Simulation summary

Crystal & Symmetry & Theory & net spin moment [Bohr magnetons per atom] \\
\hline
CsRbFeH4 & I-4m2 & r2SCAN meta-GGA & 0.29 \\